DFT results

At the rVV10 level, C26H12Cl4GaTe14 (P2_1/m, #11) (remark: doubtful: the average over energy may be far from the value at the Fermi level itself, and can even change the other way) shows a density of states N(E) averaged over approximately E_F ± 0.4 eV of 0.073 states/eV per atom.
At the r2SCAN level, Sn2Zn2Au2Sc3 (Cm, #8) shows a formation energy from the elements of -0.63 eV/atom.